Calculated properties

Q: What does r2SCAN give for beryllium interstitial migration in HfN (Fm-3m)?
A: The Bader charge of Be (in the lowest state) is -0.40 e, the magnetic moment of Be (in the lowest state) is 0 μB, the relaxation volume (in the lowest state) is 16.1 Å³ and the shortest Be-N distance (in the lowest state) is 1.55 Å.